## C12H6N4O2S (space group P-1)
r²SCAN+rVV10 results
electrons per atom (filled shells, N 2p): 3.6
band centre from the valence band top (filled shells, N 2p): -3.44 eV
electrons per atom (filled shells, S 3p): 1.5
band centre from the valence band top (filled shells, S 3p): -7.49 eV

## CsCaScF6 (space group Imma)
DFT (r2SCAN) results
electron density of states mass: 5.0 m_e
effective density of conduction states at 300 K: 2.8e+20 per cm³
distance to the next conduction band: 0.00 eV
hole mass: 16 m_e
hole density of states mass: 22 m_e
effective density of valence states at 300 K: 2.6e+21 per cm³